Calculated properties

Calculations on trigonal MgZnO2 (P3m1) with rigid-ion Morse (force field) yield a ΔE relative to Pmc21 of 1.28 meV atom⁻¹.